Computed values

When an Ag substitutional on Zr in HfO4Zr (space group Cmmm) is calculated with DD-RSH-CAM, the distance from the Ag atom to its nearest neighbour, O (charge +1) is 2.00 Å, the displacement of the Ag atom from the lattice site (charge +1) is 0.00 Å, the distance from the Ag atom to its nearest neighbour, O (charge 0) is 2.04 Å, the displacement of the Ag atom from the lattice site (charge 0) is 0.00 Å, the distance from the Ag atom to its nearest neighbour, O (charge -2) is 2.14 Å and the displacement of the Ag atom from the lattice site (charge -2) is 0.00 Å.